Compound & Symmetry & Case & Functional & Remark & Result \\
\hline
bare β-Ga2O3(010) & - & reaction Ga(dmae)* + Hdmae(g) → Ga(dmae)2* + H* (on O) (dmae = 2-dimethylaminoethoxide) at a top Ga atom (originally bonded to 3 O), 1.37 nm² cell & ωB97M-V//r2SCAN+rVV10 & not checked against measurements; the surface is metastable, as it has a lower form & reaction energy of the ligand's uptake -3.15 eV \\
aqueous cleavage of the Zn-O bond of Zn(OH)(H2O)2-OZn(OH)(H2O)2 (a cluster model of an oxide of In, Ga, Zn or Sn, such as IGZO or ITO) by acid hydrolysis with H3O⁺ & - & 3 further explicit waters, etchant at 1 mol/L, hydrolysis & r2SCAN-D4/SMD//B3LYP-D4 & this method missed its lab check; the metal has fewer neighbors than in many solids, so may react far more easily than its film; the metal may hold too few waters; ωB97M-V's barriers on metals are below measured ones; forms with a further bridge, which can be much lower, were left out & Gibbs energy barrier at 25 °C (largest rise from the reactants or any minimum reached first) 33.0 kJ/mol; log10 of the Eyring rate per bond in s⁻¹ (25 °C, 1 mol/L of etchant) 7.0 \\
diffusion of phosphorus along the Σ3 (112)[1-10] symmetrical tilt grain boundary in face-centered cubic iridium & - & - & r²SCAN & this method missed its lab check & migration barrier of the pair of substitutional P and a vacancy on Ir sites (along [1-10]) 1.44 eV; migration barrier of the pair of substitutional P and a vacancy on Ir sites (along [11-1]) 1.66 eV; migration barrier of the P interstitial or interstitialcy (along [1-10]) 1.16 eV; migration barrier of the P interstitial or interstitialcy (along [11-1]) 3.44 eV \\
gaseous HfCp(NH2)2 & - & name: diamido(cyclopentadienyl)hafnium & binary-encounter-Bethe (BEB) theory on G0W0 levels//ωB97X-D3(BJ) & not checked against measurements & peak total electron-impact ionization cross section 23.9 Å²; electron energy at the peak of the ionization cross section 68 eV \\
alpha-Al2O3 & R-3c & complex of substitutional Ge on the Al site and substitutional C on the O site, charge +1, spin 1, about C1 symmetry, nucleus: Ge with 1 C at 1.86 Å and 5 O at 1.86 to 2.03 Å, part of the defect, 1.86 Å from the atom with the most spin & PBEsol on HSE06 geometries & - & quadrupole coupling eQVzz/h of ⁷³Ge 67.3 MHz; net spin on the atom (in its Voronoi cell) 0.008 electrons \\
ZB GaAs & - & substitutional Os on the Ga site, charge 0, spin 1/2, about C3v symmetry, nucleus: As with 4 Ga at 2.45 Å, 6.12 Å from the atom with the most spin, mean of 3 alike & HSE06 & sensitive to the k-mesh; rough, as it's sensitive to the k-mesh & quadrupole coupling eQVzz/h of ⁷⁵As 6.72 MHz; field-gradient asymmetry η 0.15 \\
interstitially incorporated O close to where an amorphous HfO2 film meets a single layer of MoS2 & - & 0.2 Å into the monolayer MoS2 from interface 2, bonded to 1 Hf + 1 S at charge 0, bonded to 1 H + 2 Hf at charge -2 & r2SCAN+rVV10 & one site in one model; a metastable level in HSE06; the defect moves or rebonds away from this site; its depth differs with its charge; the same calculation in HSE06 missed its lab check & transition level above valence band of monolayer MoS2 (-1/-2) 1.09 eV \\
the gas-phase dissociation La(SiMe3)Cl2 → LaCl2 + SiMe3 & - & - & r2SCAN-D4//ωB97X-D3(BJ) & not checked against measurements & bond dissociation energy at 0 K 2.14 eV \\
gas-phase dissociative ionization e⁻ + Cr(CO)4(NCMe) → Cr(CO)4 + MeCN⁺ + 2 e⁻ & - & NCMe: acetonitrile & ωB97M-V//ωB97X-D3(BJ) & not checked against measurements & thermochemical threshold energy at 0 K 13.16 eV \\
monoclinic ZrO2 & P2_1/c & complex of substitutional Y on the Zr site and substitutional F on the O site, in its lowest form at each charge & HSEsol & the supercell may bias an open shell's anisotropy; not checked against measurements & slope of the formation energy with tensile biaxial strain in the (001) plane (charge +1, Fermi level at the valence band top) -93 meV/%; slope of the formation energy with tensile strain under uniaxial stress along [100] (charge +1, Fermi level at the valence band top) -19 meV/% \\
adatom of phosphorus on the PtSi(011) surface terminated by silicon atoms & - & axes b < a < c, 1.3 P atoms/nm², most stable site & rev-vdW-DF2 & this method missed its lab check on pure metals & adsorption energy (P taken from gaseous PH3 minus 3/2 H2, negative if exothermic) -0.28 eV \\
surface I-transfer reaction between Al(CH3CH(CH2)CH3)2* and CuI* yielding Al(CH3CH(CH2)CH3)2I* and Cu* on Al/Cu-terminated η2-CuAl(001) (b < c < a) & - & - & RPBE//rev-vdW-DF2 & this method puts whole depositions too far uphill & reaction energy (each species adsorbed separately) 0.33 eV \\
reaction of adsorbed SiH4 with adsorbed I to give adsorbed SiH3 and HI on the Si-terminated hexagonal MoSi2(10-11) surface & - & - & r2SCAN+rVV10//rev-vdW-DF2 & not checked against measurements; the surface itself rearranges & reaction energy (each species adsorbed separately) 0.69 eV \\
Ia-3 phase of In2O3 in which cerium substitutes for 6.25% of the indium atoms (1.9×10²¹ dopants per cm³) & - & periodic array of neutral dopants, site beside 6 O, at the undoped r2SCAN lattice, site symmetry 2, no spin-orbit coupling & LAK on r2SCAN geometries & not checked against measurements; another form is close in energy, and other methods may prefer it; dopant states pin the Fermi level, so the carrier count is an estimate & shift of the valence band edge on doping (aligned at the host's cores) -0.072 eV; spectral weight kept by the valence band edge 93 %; share of the valence band edge on Ce 1.6 %; spin splitting of the valence band edge (minority minus majority) 0.000 eV; shift of the conduction band edge on doping (aligned at the host's cores) 0.221 eV; spectral weight kept by the conduction band edge 90 % \\
one Br atom on free-standing pristine monolayer 1H-MoS2 & - & - & RPBE-D3(0) on r2SCAN+rVV10 geometries & r2SCAN+rVV10 missed the one such barrier measured; bonds of the sheet break open; new bonds form within the sheet; the top may be in a higher spin state; partly strain, at r2SCAN+rVV10's lattice constant & energy relative to the free atom (at the transition state for passing through) 8.16 eV; energy relative to ½ Br2 (at the transition state for passing through) 9.28 eV \\
Mg+Ta co-substituted rocksalt GaN (cation-site fractions: 16.7% Mg, 8.33% Ta) & - & stress-free, one quasi-random Ga36Mg8Ta4N48 cell & r2SCAN+rVV10 & not checked against measurements & lattice constant a 4.258 Å \\
one Ta adatom on the Mo(110) surface biaxially compressed by 3% & - & - & r2SCAN+rVV10 & - & distance to the nearest Mo atom (at the easiest hop's saddle) 2.43 Å; height above the clean surface's outermost atom (at the easiest hop's saddle) 1.94 Å; Bader charge (at the easiest hop's saddle) 0.30 e; magnitude of its Hirshfeld spin moment (at the easiest hop's saddle) 0.00 μB \\
monoclinic HfO2 & - & complex of substitutional Sn on the Hf site and substitutional Lu on the Hf site, in its lowest form at each charge & DD-r2SCAN & the supercell may bias an open shell's anisotropy; not checked against measurements & lowest principal value of the elastic dipole (positive if it expands the crystal) (charge 0) 4.0 eV; middle principal value of the elastic dipole (positive if it expands the crystal) (charge 0) 11.6 eV; highest principal value of the elastic dipole (positive if it expands the crystal) (charge 0) 13.8 eV \\
alpha-quartz SiO2 & P3221 & B on Si's site next to interstitial Cu, charge 0 & r²SCAN & such values missed their lab check & initial-state Si 2p binding-energy shift from the perfect crystal (one atom 3.7 Å from the defect's centre) -0.36 eV; initial-state Si 2p binding-energy shift from the perfect crystal (one atom 4.1 Å from the defect's centre) 0.62 eV; initial-state O 1s binding-energy shift from the perfect crystal (one atom 5.1 Å from the defect's centre) 0.34 eV \\
wurtzite AlN & - & interstitial Cr atom, charge +3, 3 unpaired electrons, no free-carrier scattering, 1e20 defects/cm³, averaged over directions & PBEsol (partly with r2SCAN force constants) + T-matrix and Boltzmann transport & the same calculation in r2SCAN missed its lab check on dopants that give free carriers; the defect's scattering is probably a little low; leaves out scattering by the defect's spin or reorientation & lattice thermal conductivity at 300 K (free paths limited by boundaries to 20 nm) 23.9 W/(m K); lattice thermal conductivity at 300 K (free paths limited by boundaries to 100 nm) 45.4 W/(m K); lattice thermal conductivity at 300 K (free paths limited by boundaries to 1000 nm) 75.8 W/(m K) \\
diamond cubic Si & Fd-3m & complex of an interstitial Na atom and substitutional Au, net spin 1 μB at charge +1 and 0 μB at charge 0 & HSE06 & the spin is unsure; such barriers missed their lab check, and real ones can be far lower & Marcus capture barrier (electron capture at charge +1) 1.10 eV; Marcus capture barrier (hole capture at charge 0) 0.05 eV \\
gaseous Y(OH)(OEt)2⁺ & - & doublet, cation of: diethoxo(hydroxo)yttrium & ωB97X-D3(BJ) & - & lowest Hirshfeld spin population on one ethoxo ligand 0.01; highest Hirshfeld spin population on one ethoxo ligand 0.97 \\
4H-SiC & P63mc & interstitial C next to interstitial C, net spin 1 μB at charge +1 and 0 μB at charge 0 & DD-r2SCAN & such values missed their lab check & relaxation energy (charge +1, from the geometry of charge 0) 0.45 eV; Huang Rhys factor (charge +1, from the geometry of charge 0) 5.7; effective phonon energy (charge +1, along the +1/0 configuration coordinate) 73 meV; relaxation energy (charge 0, from the geometry of charge +1) 0.51 eV; Huang Rhys factor (charge 0, from the geometry of charge +1) 6.0; effective phonon energy (charge 0, along the +1/0 configuration coordinate) 81 meV \\
bare hexagonal La2O3(0001) & - & surface O atom (bonded to O and 3 La; 1.4 Å below the adsorbate-free surface's top heavy atom) beside reacted F2 (split into 2 × F (on La)), coverage 0.83 per nm² & r2SCAN ΔSCF on r2SCAN+rVV10 geometries & its lab check passed, but had no case like this; other products may be lower; a little less sure, as it converged slowly & core-level O 1s binding energy (from the vacuum level of the adsorbate-free surface, calibrated to one measured line) 536.18 eV \\